Formula  Symmetry  Theory  Result
orthorhombic Au5Sr6P  Immm, orthorhombic  r²SCAN  reflectivity for light of wavelength 450 nm 32 %; reflectivity for light of wavelength 550 nm 42 %; reflectivity for light of wavelength 633 nm 50 %; reflectivity for light of wavelength 650 nm 51 %
tetragonal Ga2Fe2ScC  P4/mmm, tetragonal  r²SCAN  imaginary dielectric function ε2 (interband only) at 3 eV 12; imaginary dielectric function ε2 (interband only) at 5 eV 10
TlLaOSe  C2/m  r²SCAN+rVV10  EFG tensor eigenvalue Vzz for Tl -13.3 ×10²¹ V/m²; ηQ(Tl) 0.62; EFG tensor eigenvalue Vzz for La 6.97 ×10²¹ V/m²; ηQ(La) 0.01; abs(CQ) for La 34.7 MHz; maximum lanthanum nuclear quadrupole resonance (NQR) frequency 7.44 MHz
tetragonal BiInPt5  P4/mmm, tetragonal  r²SCAN  imaginary dielectric function ε2 (interband only) at 3 eV 12; imaginary dielectric function ε2 (interband only) at 5 eV 6.2
NiIrCuGa  F-43m  r²SCAN  ratio of absorption cross-section to particle volume for a small sphere suspended in water at wavelengths of 400 to 700 nm 17 μm²/μm³; ratio of absorption cross-section to particle volume for a small sphere suspended in water at wavelengths of 700 to 1350 nm 5.1 μm²/μm³
Sc5Rh6Ga  Immm  r²SCAN  CIELAB lightness L* 73; CIE 1976 a* coordinate 5; b* 13; chroma in the CIE L*a*b* colour space 14
rhombohedral Ca3K3IO8  R-3m, rhombohedral  r²SCAN shifted to the HSE06 gap  refractive index perpendicular to the c axis at 589 nm 1.73; refractive index n in the crystallographic c direction at λ = 589 nm 1.71
orthorhombic Ga4NiY  Cmcm, orthorhombic  r²SCAN  imaginary dielectric function ε2 (interband only) at 0.5 eV 76; imaginary dielectric function ε2 (interband only) at 0.75 eV 56; imaginary dielectric function ε2 (interband only) at 1 eV 37; imaginary dielectric function ε2 (interband only) at 1.25 eV 34; imaginary dielectric function ε2 (interband only) at 1.5 eV 32; imaginary dielectric function ε2 (interband only) at 2 eV 27
cubic CuRhRuSi  F-43m, cubic  r²SCAN  plasma frequency 5.74 eV; RMS Fermi velocity 3.78 ×10⁵ m/s; ρλ 6.70 ×10⁻¹⁶ Ω m²
tetragonal Al11Ti5  P4mm, tetragonal  r²SCAN  ratio of absorption cross-section to particle volume for a small sphere suspended in water at wavelengths of 400 to 700 nm 12 μm²/μm³; ratio of absorption cross-section to particle volume for a small sphere suspended in water at wavelengths of 700 to 1350 nm 4.2 μm²/μm³
orthorhombic PtCo2Rb2S4  Fmmm, orthorhombic  HSE  calculated bandgap 2.09 eV
monoclinic Pd(NH3)4Cl2·4NH3  P2_1/c, monoclinic  r²SCAN+rVV10  average Bader volume of Pd 23.3 Å3; average Bader volume of N 17.4 Å3; average Bader volume of H 3.6 Å3; average Bader volume of Cl 32.8 Å3
monoclinic Ga3NiHf2  Cm, monoclinic  r²SCAN  real part of the dielectric function at 633 nm 4.7; imaginary part of the dielectric function at 633 nm 17
MgInCrO4  P4122  r²SCAN+U  V/N 11.5 Å³ per atom
trigonal HgLi2Rb3F8  P-3m1, trigonal  r²SCAN  formation energy per atom -2.50 eV/atom
orthorhombic Ga6Ni6La  Immm, orthorhombic  r²SCAN  unscreened free-carrier plasma energy ħω_p 3.55 eV; minimum principal-axis bare plasma energy ħω_p,min 2.53 eV; energy of the lowest-lying plasmon 14.76 eV; plasmonic quality factor −ε1/ε2 at 633 nm 0.31; percentage of solar radiation absorbed by an opaque slab 39 %; T_vis of a 10 nm film 30 %
NiRh4Ge2  R-3m  r²SCAN  imaginary dielectric function ε2 (interband only) at 3 eV 13; imaginary dielectric function ε2 (interband only) at 5 eV 7.5
tetragonal Tc2ScU  P4/mmm, tetragonal  r²SCAN  D(EF) 0.82 per eV per atom
tetragonal AuMg8  I4/mmm, tetragonal  r²SCAN  width of the hyperbolic frequency range 0.00 eV; average interband contribution to Im(ε) in the 800–2500 nm range 60
Ta2Ga  I4/mcm  r²SCAN  EFG tensor eigenvalue Vzz for Ta 9.15 ×10²¹ V/m²; ηQ(Ta) 0.96; abs(CQ) for Ta 702 MHz; maximum tantalum nuclear quadrupole resonance (NQR) frequency 135 MHz; EFG tensor eigenvalue Vzz for Ga 6.94 ×10²¹ V/m²; ηQ(Ga) 0.00
Ba3Gd2IrO9  P-3m1  r²SCAN  mh (∥ ab) 1.6 m₀; mh* (∥ c) 1.9 m₀
tetragonal InYCa2  P4mm, tetragonal  r²SCAN  net magnetic moment μ 0.04 Bohr magnetons per atom
orthorhombic ZrMnCsS3  Cmcm, orthorhombic  r²SCAN+rVV10  Mn–S nearest-neighbor distance 2.32 Å; Zr–S nearest-neighbor distance 2.62 Å; Cs–S nearest-neighbor distance 3.45 Å
MgCdS2  I-42d  r²SCAN  calculated bandgap 2.71 eV
Cr3SeI4Cl3  P3m1  r²SCAN+U+rVV10 shifted to the HSE06 gap  refractive index extrapolated to infinite wavelength 2.43; clamped-ion dielectric permittivity ε(∞) 5.90; index of refraction at 589 nm 2.90; static electronic birefringence 0.209; Δn(589 nm) 0.387; optical absorption edge at 1 μm⁻¹ (direct transitions only) 1.96 eV
orthorhombic ZnAuCaBa  Amm2, orthorhombic  r²SCAN  width of the hyperbolic frequency range 0.00 eV; average interband contribution to Im(ε) in the 800–2500 nm range 35
SrSn2P2  R-3m  r²SCAN+rVV10  mean Bader charge on strontium atoms 1.41 e; mean Bader charge on tin atoms 0.62 e; mean Bader charge on phosphorus atoms -1.33 e
rhombohedral MoNbMg2O6  R3, rhombohedral  HSE  calculated bandgap 2.52 eV
cubic InPd4Sb12  Im-3, cubic  r²SCAN+rVV10  Pd 4d projected DOS at the Fermi level (states/eV per Pd atom) 0.38; In 5s projected DOS at the Fermi level (states/eV per In atom) 0.040; In 5p projected DOS at the Fermi level (states/eV per In atom) 0.54; Sb 5s projected DOS at the Fermi level (states/eV per Sb atom) 0.11; Sb 5p projected DOS at the Fermi level (states/eV per Sb atom) 0.45
tetragonal PtCa3Ba  I4mm, tetragonal  r²SCAN+rVV10  imaginary dielectric function ε2 (interband only) at 3 eV 3.7; imaginary dielectric function ε2 (interband only) at 5 eV 2.9
monoclinic GaRh4Y4  C2/m, monoclinic  r²SCAN  second-order elastic constant C44 27.9 GPa; second-order elastic constant C55 45.9 GPa; second-order elastic constant C66 34.9 GPa; second-order elastic constant C15 5.7 GPa; second-order elastic constant C25 -5.6 GPa; second-order elastic constant C35 -2.8 GPa
triclinic GaAu6Ge  P-1, triclinic  r²SCAN  Au 5d projected DOS at the Fermi level (states/eV per Au atom) 0.074; Ga 4s projected DOS at the Fermi level (states/eV per Ga atom) 0.10; Ga 4p projected DOS at the Fermi level (states/eV per Ga atom) 0.24; Ge 4s projected DOS at the Fermi level (states/eV per Ge atom) 0.023; Ge 4p projected DOS at the Fermi level (states/eV per Ge atom) 0.37